Calculated properties

compound; symmetry; system; functional; remark; result
CaZnSn; P6_3mc; under 0.5 GPa; DFT-PBEsol; without LO-TO splitting; top zone-centre optical mode 226 cm^-1
ZnCrF6; R-3; uniaxial [0001] strain of +2.4%; GAM; -; V/N 13 Å3/atom
Cs2HgClBr3; Immm; -; DFT-HSE06; -; calculated direct band gap 3.115 eV
SnGe5Si2; Cmm2; +4.5% biaxial strain in the (001) plane; DFT (LDA); -; "near-Fermi-level density of states (DOS, window half-width ≈ 0.2 eV) 0.058 states/eV per atom; energy relative to the unstrained structure 32.96 meV/atom; average in-plane normal stress (+ tensile, − compressive) 4.703 GPa"
MgZrN2; I4_1/amd; -3% equibiaxial strain in (001); AM05; -; "energy relative to the unstrained structure 31.77 meV/atom; average in-plane normal stress (+ tensile, − compressive) -15.65 GPa"
Li4Sr3SnPbN6; Cm; -; DFT-r2SCAN; doubtful; directionally averaged hole effective mass (harmonic mean) 0.683 mₑ
Rb3TaSeTe3; R3m; -; DFT-PBEsol; without LO-TO splitting; top zone-centre optical mode 280 cm^-1
Zn3Al3Sb2AsSe3; Cm; -; DFT-PBEsol; -; effective mass of electrons 0.10 mₑ
CsNO3; R3m; -; SevenNet-0 (machine-learned potential); -; "elastic stiffness constant C44 7.08 GPa; Poisson's ratio (Hill) 0.328; v_L (polycrystal) 2.873 km s⁻¹; shear sound speed (polycrystalline) 1.454 km s⁻¹; θ_D from elastic constants 172.2 K"
CaPbCdO2Br2; Cm; -; r²SCAN+rVV10; -; effective mass of electrons 0.67 mₑ
Ni7Au; Fm-3m; -; EAM (force field); -; bulk modulus 168 GPa
Mg2CdO3; P-3m1; -0.8% equibiaxial strain in (10-10); DFT-r2SCAN; -; calculated energy band gap 2.7 eV
LaFeGa5; P4/mmm; -; DFT-r2SCAN; "not the ground state; doubtful; without LO-TO splitting"; top zone-centre optical mode 239 cm^-1
NiZnGa; Amm2; -; DFT-HSE06; -; formation energy per atom -0.3 eV per atom
KBeSb; P-6m2; -; DFT (LDA); -; effective mass of electrons 0.43 mₑ
Cd2HgZn3S6; P3m1; -; revPBE0; -; calculated energy band gap 2.7 eV
Li2ZnSnSe2Te2; C2; using the Li2CdSnSe2Te2 cell parameters; DFT-r2SCAN; -; "average nearest-neighbor distance ⟨d_NN⟩ 2.602 Å; mean Zn-site bond distance (CN = 4) 2.628 Å"
Pb4ZnS4Te; Imm2; -; DFT (LDA); -; formation energy per atom -0.3 eV per atom
PbSr3S4; P4/mmm; using the BaSr3S4 cell parameters; DFT-HSE06; -; calculated direct band gap 2.088 eV
YMoN3; Pmc2_1; -; DFT-r2SCAN; -; frequency of the lowest Γ-point optical mode (negative values denote imaginary frequencies) 100.8 cm^-1
In5Ga2P5As2; R3m; -; PET-MAD-S 1.6 (machine-learned potential); without LO-TO splitting; top zone-centre optical mode 361 cm^-1
LuZn3InO6; R3m; -; SevenNet-l3i5+D3(BJ) (machine-learned potential); -; formation energy per atom -1.9 eV per atom
Rb2HgSe; Fm-3m; -; DFT-PBEsol; -; V/N 34 Å3/atom
Ca2CuNi2; Immm; -; DFT-PBEsol; -; V/N 18 Å3/atom